crystal, system, functional, remark, result
H2* → 2 H* on the Al-terminated (110) surface of Al3Ta, -, rev-vdW-DF2, -, "r‡(H–H), breaking bond 1.22 angstrom; rigid-slab imaginary frequency at the first-order saddle point, given as a positive number 1314 cm^-1; q_ads(TS), net Bader charge -0.97 e; ZPE difference between transition state and initial state -0.04 eV"
reaction H2* → 2 H* on Ni/Si-terminated NiSi(111) precovered with 5.2 H per nm², 1.16 nm² surface supercell, rev-vdW-DF2, "the layer rearranges into a higher form than its reference, and a lower one may exist; the search may have missed a lower arrangement of the layer", "r‡(H–H), breaking bond 1.43 angstrom; rigid-slab imaginary frequency at the first-order saddle point, given as a positive number 745 cm^-1; q_ads(TS), net Bader charge -0.16 e; ZPE difference between transition state and initial state -0.10 eV"
reaction H2* + Cl* → HCl* + H* on Si/Ti-terminated C54-TiSi2(131) (axes a < b < c), -, rev-vdW-DF2, freeing the products takes more than this barrier; a reactant or product has no intact minimum, "r‡(H–H), breaking bond 1.48 angstrom; transition-state H–Cl distance for the bond being formed 1.40 angstrom; rigid-slab imaginary frequency at the first-order saddle point, given as a positive number 180 cm^-1; q_ads(TS), net Bader charge -0.62 e; ZPE difference between transition state and initial state -0.08 eV"
the reaction H2* + Cl* → HCl* + H* on Co/Si-terminated CoSi2(110), -, rev-vdW-DF2, -, "r‡(H–H), breaking bond 0.97 angstrom; transition-state H–Cl distance for the bond being formed 1.62 angstrom; rigid-slab imaginary frequency at the first-order saddle point, given as a positive number 512 cm^-1; q_ads(TS), net Bader charge -0.57 e; ZPE difference between transition state and initial state -0.08 eV"
the reaction H2* → 2 H* on Mo(110) precovered with 1.1 PhEt per nm², "1.75 nm² cell, PhEt: ethylbenzene", rev-vdW-DF2, -, "r‡(H–H), breaking bond 1.08 angstrom; rigid-slab imaginary frequency at the first-order saddle point, given as a positive number 829 cm^-1; q_ads(TS), net Bader charge -0.35 e; ZPE difference between transition state and initial state -0.09 eV"
surface reaction H2* + Br* → HBr* + H* on the Al-terminated Al3Ti(110) surface, -, rev-vdW-DF2, DFT didn't follow the whole path, "r‡(H–H), breaking bond 1.39 angstrom; transition-state H–Br distance for the bond being formed 1.54 angstrom; rigid-slab imaginary frequency at the first-order saddle point, given as a positive number 276 cm^-1; q_ads(TS), net Bader charge -0.81 e; ZPE difference between transition state and initial state -0.04 eV"
surface reaction H2* + Br* → HBr* + H* on the Si-terminated Mo3Si(110) surface, -, rev-vdW-DF2, -, "r‡(H–H), breaking bond 4.16 angstrom; transition-state H–Br distance for the bond being formed 1.45 angstrom; rigid-slab imaginary frequency at the first-order saddle point, given as a positive number 129 cm^-1; q_ads(TS), net Bader charge -0.28 e; ZPE difference between transition state and initial state -0.07 eV"